{"formula": "TaCoRuSn", "sg": "F-43m", "xc": "r2SCAN", "distance to the convex hull [meV/atom]": 22, "energy of cohesion [eV per atom]": 5.83, "crystal density [g/cm^3]": 12.36, "formation energy with SOC [eV per atom]": -0.266}
{"formula": "Al3 Cu1 Zr2", "sg": "P63/mmc", "xc": "r2SCAN", "orbital-resolved DOS at EF for Zr 4d (eV⁻¹ per Zr atom)": 0.96, "orbital-resolved DOS at EF for Cu 3d (eV⁻¹ per Cu atom)": 0.12, "orbital-resolved DOS at EF for Al 3p (eV⁻¹ per Al atom)": 0.17}
{"formula": "Ca3Ag2Al7", "sg": "R-3m", "xc": "r2SCAN", "mean Bader effective charge QB of Ca [e]": 1.31, "mean Bader effective charge QB of Ag [e]": -1.42, "mean Bader effective charge QB of Al [e]": -0.16}
{"formula": "Ba2 Ga6 O11", "sg": "Pnnm", "xc": "r2SCAN shifted to the HSE06 gap", "refractive index na at 589 nm": 1.83, "refractive index along the b axis at 589 nm": 1.84, "nc(589 nm)": 1.84}
{"formula": "Cl8 Pu1 Sn2 Tl1", "sg": "P-1", "xc": "r2SCAN+U", "volume per atom [A^3/atom]": 32}
{"formula": "Pb2(CO3)F2", "sg": "Pbcn", "xc": "HSE06", "calculated energy gap [eV]": 4.9}
{"formula": "SrCa2H6", "sg": "Immm", "xc": "r2SCAN + SOC", "valence-band spin splitting [meV]": 0.00, "valence-band spin-splitting coefficient α [eV Å]": 0.00, "magnitude of the conduction-band spin splitting [meV]": 0.00, "SOC-induced spin-splitting parameter α (conduction band) [eV Å]": 0.00}
{"formula": "VFe8", "sg": "I4/mmm", "xc": "r2SCAN", "magnetic moment on the vanadium atom [μB]": -1.75}
{"formula": "Au1 Pt3 Sn6", "sg": "R-3m", "xc": "r2SCAN", "volume per atom [A^3/atom]": 22}
{"formula": "Ba1 Eu1", "sg": "P4/nmm", "xc": "r2SCAN", "volume per atom [A^3/atom]": 55}
{"formula": "Ga1 Sb2 Ti6", "sg": "P-62m", "xc": "r2SCAN", "EFG tensor eigenvalue Vzz for Ga [×10²¹ V/m²]": -5.23, "EFG asymmetry parameter η at the Ga site": 0.00, "unsigned quadrupole coupling constant (QCC) of Ga [MHz]": 21.6, "highest ν_NQR(Ga) [MHz]": 10.8, "EFG tensor eigenvalue Vzz for Sb [×10²¹ V/m²]": 5.43, "EFG asymmetry parameter η at the Sb site": 0.00}
{"formula": "ZnRuSbO6", "sg": "P42nm", "xc": "r2SCAN shifted to the HSE06 gap", "long-wavelength limit of the optical refractive index n∞": 2.50, "high-frequency relative permittivity": 6.27, "589 nm refractive index": 2.86, "double refraction at long wavelengths": 0.201, "refractive-index anisotropy at 589 nm": 0.240, "E_onset (direct absorption, α = 1/μm) [eV]": 2.05}